r²SCAN+rVV10 gives an inhibitor layer of FC6H4NH2 (bound by FC6H4NH2 → C6H5NF* + ½ H2) on W (110), bare (1.48 nm² surface unit cell) (remark: this method missed its lab check on layers' densities and losses) a stepwise reaction energy per added molecule for a coverage increase from 0 to 0.7 molecules/nm² of -2.98 eV, a stepwise reaction energy per added molecule for a coverage increase from 0.7 to 1.3 molecules/nm² of -3.29 eV, a stepwise reaction energy per added molecule for a coverage increase from 1.3 to 2 molecules/nm² of -2.09 eV, a stepwise reaction energy per added molecule for a coverage increase from 2 to 2.7 molecules/nm² of -2.34 eV and a stepwise reaction energy per added molecule for a coverage increase from 2.7 to 3.4 molecules/nm² of -0.04 eV.
PBEsol predicts that the Σ5 (310)[001] symmetric tilt coincidence-site-lattice boundary in CsCl-type NiAl with Ru occupying the Al site (one solute per 0.78 nm² of boundary area) (remark: not checked against measurements) has an E_seg,min (from a substitutional site in bulk NiAl, negative if bound) of -0.59 eV.
optB88-vdW//rev-vdW-DF2 predicts that an adlayer of atomic N on N-terminated ε-TaN(10-11) (1.12 nm² surface supercell) (remark: not checked against measurements; the surface itself rearranges) has an average formation energy per adsorbate with respect to N2 gas, 7.1 adsorbates/nm² of -0.55 eV and an average formation energy per adsorbate with respect to N2 gas, 10.7 adsorbates/nm² of 0.13 eV.
r²SCAN+rVV10 gives an individual N atom on the (111) surface of Al (remark: this method missed its lab check on barriers) an Ed (hopping, easiest direction) of 0.816 eV.
ωB97M-V//ωB97X-D3(BJ) gives the unimolecular decomposition of PbI4(g) to PbI3(g) and I(g) (remark: not checked against measurements) a BDE(0 K) of 1.52 eV.
r²SCAN+rVV10 gives antipolar orthorhombic (Pbca) HfO2 (clamped to the polar phase's (011) plane at -3% biaxial strain, in its own lowest orientation) an effective coordination number of Hf of 6.8, an average bond distance of Hf to its bonded neighbors of 2.112 Å, an effective coordination number of O of 3.4 and an average bond distance of O to its bonded neighbors of 2.111 Å.
r²SCAN+rVV10 predicts that the reaction La(dmae)* + 2 F* → La vacancy + LaF2(dmae)(g) (dmae = 2-dimethylaminoethoxide) at a top La atom (originally bonded to 9 F) on (0001) LaF3 surface (surface unit cell of 1.33 nm²) (remark: not checked against measurements) has a desorption energy (E_des) of the etch product of 6.53 eV.
TASK on r²SCAN geometries predicts that Si3Ge (space group P-4m2) in which B replaces 0.694% of the Si atoms (2.5×10²⁰ cm⁻³) (ordered alloy, periodic array of neutral dopants, site beside 4 Si, at the undoped r2SCAN lattice, site symmetry -42m, no spin-orbit coupling) (remark: the same calculation in HSE06 missed its lab check; another form is close in energy, and other methods may prefer it) has an optical effective mass of the undoped host at the same hole concentration in the rigid-band approximation of 0.286 m0 and an unscreened plasma frequency ħω_p (rigid-band model of the undoped host, same hole density) of 1.10 eV.
ωB97M-V//ωB97X-D3(BJ) predicts that the gas-phase dissociative ionization e⁻ + Te(NH2)2 → Te(NH2) + NH2⁺ + 2 e⁻ (remark: not checked against measurements) has a thermodynamic energy threshold E_thr at 0 K of 13.39 eV.
r2SCAN predicts that (10-13)[1-210] STGB in hcp Re has a largest cavity radius, center to nearest nucleus of 2.08 Å.
HSE06-D3(BJ)//r²SCAN+rVV10 gives the reaction O-H* + Sn(tBu)(NMe2)3 → O-Sn(tBu)(NMe2)2* + HNMe2 (first ligand exchange) on low-cristobalite SiO2(101) with 4.9 single silanol groups per square nanometre (surface cell area 1.63 nm²) (remark: not checked against measurements) an adsorption energy before reaction, E(adsorbed) − E(separated) of -1.40 eV, a reaction energy after desorption of the gaseous product, relative to the separated reactants of -1.60 eV, a reaction energy at the most stable site found, from separated reactants to separated products of -1.75 eV, a reaction energy ΔE, separated reactants → adsorbed products (before desorption) of -1.86 eV and an E_des (product) of 0.27 eV.
one-shot HSE06 on r²SCAN+rVV10 orbitals and geometries gives a freestanding anatase-phase (I41/amd) TiO2 nanosheet with (101) faces and 4 cation layers (2 adsorbed HCl per face in a 2×1 cell (39 Å²)) (remark: not checked against measurements; sensitive to the arrangement of H; one-shot gaps come out too wide in this compound; the k-mesh can miss a band edge) a mean electron affinity of the two faces of 4.87 eV and a theoretical energy gap (counting any surface states) of 3.87 eV.
PW6B95-D3(BJ) on a saddle from the learned potential OrbMol-v2 gives the gas-phase reaction RuO4 + Si(OH)3(Si(OH)3) → RuO2(OSi(OH)3)2 (second reactant: a molecular model of an oxygen vacancy, which is an Si-Si bond; surface modeled: silica) (remark: not checked against measurements; DFT didn't confirm this saddle) a singlet TS electronic energy with respect to the isolated reactants of -3.3 kJ/mol.
ωB97X-D3(BJ) gives gaseous Zn(OSiMe3)2⁻ (doublet, anion of: bis(trimethylsiloxo)zinc) a length of the shortest bond between central Zn and ligand O of 1.910 Å, a longest Zn–O distance from the central atom to a ligand of 1.917 Å and an angle O-Zn-O of 110 degrees.
rev-vdW-DF2 predicts that the saddle-point configuration for an inward S hop at the Ir(111) surface (between the most favorable site in the first 2.15 Å below the surface and the most favorable one 2.15–4.3 Å down, 1.7 S atoms/nm²) (remark: the saddle leads to a state with a displaced host atom) has a largest host-lattice atomic displacement u_max of 2.84 Å and an E_strain(host) of 6.99 eV.
r²SCAN + Boltzmann transport with a constant mean free path predicts that intermetallic ZrPtAl (P-62c, no. 190) (at the r2SCAN equilibrium geometry) (remark: not checked against measurements) has a relative resistivity change in a transverse magnetic field (orbital effect, averaged over three axes, B times mean free path of 100 T nm) of 2.1 %, a relative resistivity change in a transverse magnetic field (orbital effect, averaged over three axes, B times mean free path of 1000 T nm) of 68 %, an orbital Δρ/ρ (B ∥ I, three-axis average, Bℓ = 100 T nm) of 1.0 % and an orbital Δρ/ρ (B ∥ I, three-axis average, Bℓ = 1000 T nm) of 22 %.
scalar-relativistic r²SCAN predicts that an isolated pair of neutral Be and Ca atoms (lowest electronic state found) has a relative energy E_rel of the second-lowest vs. the lowest electronic configuration found at 0.45 Å of 0.39 eV, a relative energy E_rel of the second-lowest vs. the lowest electronic configuration found at 0.6 Å of 0.47 eV, a relative energy E_rel of the second-lowest vs. the lowest electronic configuration found at 1.2 Å of 0.97 eV, a relative energy E_rel of the second-lowest vs. the lowest electronic configuration found at 1.3 Å of 0.94 eV, a relative energy E_rel of the second-lowest vs. the lowest electronic configuration found at 1.4 Å of 0.80 eV and a relative energy E_rel of the second-lowest vs. the lowest electronic configuration found at 1.5 Å of 0.71 eV.
LAK on r²SCAN geometries predicts that a Zn atom (bonded to 5 O; 2.77 Å from the defect) at interstitial H (charge +1; as a hydroxyl; nearest metals Ga at 2.4 Å, Zn at 2.5 Å, Zn at 2.7 Å, Zn at 2.8 Å and Ga at 3.0 Å) in InGaZnO4 (amorphous) (remark: such values missed their lab check; a learned potential made the glass) has a ⁶⁷Zn quadrupolar coupling constant C_Q of -34.4 MHz.
r2SCAN gives an interstitial H solute at the symmetric Σ5 (210) grain boundary with tilt axis [001] in CsCl-structure RuAl (solute coverage 2.51 atoms/nm²) a shortest hydrogen-ruthenium distance of 1.85 Å and a Δδn (normal expansion, relative to clean GB) of 0.04 Å.
LAK on r²SCAN geometries predicts that an In atom (with a share of the trapped electrons; neighbours O at 2.10, 2.16, 2.21 and 2.26 Å; nearest metal Ga at 2.53 Å; 4.94 Å from the defect) at interstitial H (charge -1; as a hydroxyl; nearest metals Ga at 2.6 Å, In at 2.6 Å, In at 2.6 Å, In at 2.7 Å and In at 3.2 Å) in indium gallium oxide (amorphous, 1 In per 1 Ga) (remark: such values missed their lab check, which had only other elements; a learned potential made the glass; it may ionize in a larger cell; metals trap two of the electrons, and in HSE06 such forms are almost never as stable as charge +1) has a ¹¹⁵In NQCC (C_Q) of -385 MHz and a quadrupolar asymmetry parameter ηQ of 0.54.
PBEsol predicts that grain-boundary Mn in fcc Cu, S11 (113)[1-10] symmetric tilt boundary (one solute per 0.85 nm² of boundary area) (remark: only its sign in r2SCAN was checked against measurements) has an effect of solute on work of separation, per solute atom, Rice-Wang (positive = cohesion-enhancing, negative = embrittling), ground-state solute site on either fracture surface of 0.17 eV.
LC-ωPBE-D3(BJ)/SMD//B3LYP-D4 gives the aqueous scission of the indium–oxygen bond in In(OH)2(H2O)-OIn(OH)2(H2O) (a molecular model for In2O3) by HF in the presence of H3O⁺ (3 more waters included explicitly, 1 mol dm⁻³ etchant with its components already associated, metal first takes up the new ligand) (remark: this method missed its lab check; the metal has fewer neighbors than in many solids, so may react far more easily than its film; the metal may hold too few waters; ωB97M-V's barriers on metals are below measured ones; forms with a further bridge, which can be much lower, were left out) a Gibbs free energy of activation ΔG‡ at 25 °C for the greatest climb from the reactants or any previously reached minimum of 62.1 kJ/mol and a log₁₀(k_TST/s⁻¹) per bond (25 °C, [preassociated etchant] = 1 M) of 1.9.
r²SCAN+rVV10 gives the reaction AlCl3(g) → AlCl2* + Cl* (dissociative adsorption; AlCl2 goes to the N rest atom and Cl to the Ga adatom) at an adatom and the nearest rest atom (bare Ga and bare N) on clean GaN(000-1) surface with gallium adatoms in a (2×2) arrangement (surface cell area 1.05 nm²) a Bader charge of the reacting N atom at the transition state of -1.94 e, a Bader charge of the reacting Ga atom at the transition state of 1.64 e, a Bader charge of the reacting Al atom at the transition state of 2.44 e and a Bader charge of the reacting Cl atom at the transition state of -0.62 e.
HISS gives missing O atom near the interface of amorphous SiO2 with amorphous InGaZnO4 (1.2 Å into the a-InGaZnO4 from interface 2) (remark: one site in one model; the glass itself may hold the carrier; includes a wider rearrangement of the stack; a lower structure may be missing; the same calculation in HSE06 missed its lab check) a (+2/0) charge transition level above the a-InGaZnO4 VBM of 2.69 eV.